DFT-PBEsol gives MnFe3PdNi3 (Imm2, no. 44) an electronic DOS in a window of about ±0.2 eV centered on the Fermi energy of 0.976 states/eV per atom, a spin polarization near EF of -4.67 % and a max. atomic spin moment ms of 2.741 μ_B.

DFT-r2SCAN predicts that Fe4CoIn2 (R-3m, no. 166) has an electronic DOS in a window of about ±0.2 eV centered on the Fermi energy of 0.582 states/eV per atom, a spin polarization near EF of -40.88 % and a max. atomic spin moment ms of 2.722 μ_B.

DFT-r2SCAN predicts that Ta3NbW2Ag2 (Pmm2, no. 25) (at 6 GPa) has an electronic DOS in a window of about ±0.2 eV centered on the Fermi energy of 0.785 states/eV per atom.

DFT-HSE06 predicts that V2MoNi (P4/mmm, no. 123) (at 1.5 GPa) has an electronic DOS in a window of about ±0.2 eV centered on the Fermi energy of 0.911 states/eV per atom.

DFT (LDA) gives Mg3AuIn2 (P4/mmm, no. 123) an electronic DOS in a window of about ±0.2 eV centered on the Fermi energy of 0.358 states/eV per atom.

DFT-PBEsol gives Pb2NbO4 (I4/mmm, no. 139) (on the lattice of Ba2NbO4) an electronic DOS in a window of about ±0.2 eV centered on the Fermi energy of 0.406 states/eV per atom.

HSE12s gives Zr3SeTe5 (P3m1) an electronic DOS in a window of about ±0.2 eV centered on the Fermi energy of 0.173 states/eV per atom.

DFT-r2SCAN gives Sc3Au2Si4 (C2/m, no. 12) an electronic DOS in a window of about ±0.2 eV centered on the Fermi energy of 0.393 states/eV per atom.